DFT results

With GGA-PBE, we obtain for hexagonal Nb1 P1 in P-6m2 an average DOS within approximately ±0.2 eV of the Fermi level of 0.269 states/eV per atom, a Hill shear modulus of 113.7 GPa, a polycrystalline Young's modulus (Hill) of 283.3 GPa, a relative energy vs. the I41md polymorph of 7.82 meV atom⁻¹, a Poisson's ratio (Voigt–Reuss–Hill average) of 0.246 and a polycrystalline P-wave velocity of 7.249 km s⁻¹. With GGA-PBEsol, we obtain for tetragonal Nb2 O6 Pb1 Sr1 in P4/mmm (+2% axial strain in the [001] direction) an average DOS within approximately ±0.2 eV of the Fermi level of 0.306 states/eV per atom. Calculations on cubic Co1 Ni1 V6 in Pm-3 (+1% axial strain in the [001] direction) with GGA-PBEsol yield an average DOS within approximately ±0.2 eV of the Fermi level of 1.060 states/eV per atom, a strain energy of 1.275 meV atom⁻¹ and a σ_uniaxial (tensile > 0) of 3.498 GPa. With LDA, we obtain for 1T-VS2 in P-3m1 (lattice fixed to that of TiS2) an average DOS within approximately ±0.2 eV of the Fermi level of 0.662 states/eV per atom, a Fermi-surface average of v_F of 1.841 10⁵ m/s, a spin polarization near the Fermi level of 26.04 % and a maximum local spin moment of 0.769 μB. With GGA-PBEsol, we obtain for hexagonal Mo1 N2 Ti1 in P-6m2 (under 3 GPa) an average DOS within approximately ±0.2 eV of the Fermi level of 0.338 states/eV per atom and a Fermi-surface average of v_F of 2.059 10⁵ m/s. With LDA, we obtain for tetragonal Ag1 Hf1 Ti1 in I4mm (under biaxial strain of +1% in the (100) plane) an average DOS within approximately ±0.2 eV of the Fermi level of 0.545 states/eV per atom and a Fermi-surface average of v_F of 3.885 10⁵ m/s. Calculations on PtNi3Al4 in R3 (+0.5% uniaxial strain along [0001]) with AM05 yield an average DOS within approximately ±0.2 eV of the Fermi level of 0.256 states/eV per atom. Calculations on tetragonal Co2 Si2 Zr1 in I4/mmm (+3% axial strain in the [001] direction) with GGA-PBEsol yield an average DOS within approximately ±0.2 eV of the Fermi level of 0.481 states/eV per atom, a strain energy of 9.829 meV atom⁻¹ and a σ_uniaxial (tensile > 0) of 8.134 GPa. With GGA-PBEsol, we obtain for TaMo in Pm-3m (+1.8% shear strain between [001] and [110]) an average DOS within approximately ±0.2 eV of the Fermi level of 0.588 states/eV per atom, a Fermi-surface average of v_F of 7.978 10⁵ m/s, a strain energy of 0.664 meV atom⁻¹ and a τ of 0.889 GPa. Calculations on AlB2-type YB2 (biaxially strained by +2.4% in the (0001) plane, cell otherwise fixed) with GGA-PBEsol yield an average DOS within approximately ±0.2 eV of the Fermi level of 0.320 states/eV per atom, a Fermi-surface average of v_F of 6.030 10⁵ m/s, a strain energy of 17.59 meV atom⁻¹ and a ⟨σ_∥⟩ (tension positive) of 9.547 GPa. With r²SCAN, we obtain for tetragonal B2 Ga1 In1 N4 in P4/mmm an average DOS within approximately ±0.2 eV of the Fermi level of 0.085 states/eV per atom. Calculations on LuNi5 in P6/mmm with LDA yield an average DOS within approximately ±0.2 eV of the Fermi level of 1.281 states/eV per atom and a maximum local spin moment of 0.000 μB. Calculations on fcc Sn with LDA yield an average DOS within approximately ±0.2 eV of the Fermi level of 0.508 states/eV per atom and a Fermi-surface average of v_F of 15.71 10⁵ m/s. Calculations on tetragonal Nb1 O6 Pb2 Ti1 in P4/mmm (under 20 GPa) with GGA-PBEsol yield an average DOS within approximately ±0.2 eV of the Fermi level of 0.234 states/eV per atom. With GGA-PBE, we obtain for cubic Al in Im-3m an average DOS within approximately ±0.2 eV of the Fermi level of 0.426 states/eV per atom and a Fermi-surface average of v_F of 15.79 10⁵ m/s. Calculations on Hf4ZrCN4 in Imm2 (-2.4% biaxial strain in the (001) plane) with GGA-PBEsol yield an average DOS within approximately ±0.2 eV of the Fermi level of 0.269 states/eV per atom, a strain energy of 25.16 meV atom⁻¹ and a ⟨σ_∥⟩ (tension positive) of -14.73 GPa. Calculations on rhombohedral Mo1 Nb1 Se6 V2 in R3 with RPBE (remark: doubtful) yield an average DOS within approximately ±0.2 eV of the Fermi level of 0.659 states/eV per atom, a spin polarization near the Fermi level of 17.34 % and a maximum local spin moment of 1.394 μB. With GGA-PBE, we obtain for Ba2ZrNbO6 in P4/mmm (-1.6% biaxial strain in the (100) plane) an average DOS within approximately ±0.2 eV of the Fermi level of 0.204 states/eV per atom. With LDA, we obtain for monoclinic ordered Ge0.8Sn0.2 in C2/m an average DOS within approximately ±0.2 eV of the Fermi level of 0.020 states/eV per atom. With GGA-PBE, we obtain for cubic Co2 Hf1 in Fd-3m an average DOS within approximately ±0.2 eV of the Fermi level of 1.282 states/eV per atom, a spin polarization near the Fermi level of -42.22 % and a maximum local spin moment of 0.738 μB. Calculations on tetragonal Ca1 O3 Os1 in I4/mcm with GGA-PBEsol yield an average DOS within approximately ±0.2 eV of the Fermi level of 0.553 states/eV per atom. With r²SCAN, we obtain for rock-salt HfN in Fm-3m an average DOS within approximately ±0.2 eV of the Fermi level of 0.294 states/eV per atom. Calculations on orthorhombic Ti3 Zn1 in Pmm2 (biaxially strained by +1.5% in the (001) plane, cell otherwise fixed) with WC yield an average DOS within approximately ±0.2 eV of the Fermi level of 1.060 states/eV per atom, a Fermi-surface average of v_F of 1.444 10⁵ m/s, a strain energy of 5.837 meV atom⁻¹ and a ⟨σ_∥⟩ (tension positive) of 3.756 GPa. Calculations on Ti2TaVC4 in C2/m with GGA-PBE yield an average DOS within approximately ±0.2 eV of the Fermi level of 0.364 states/eV per atom.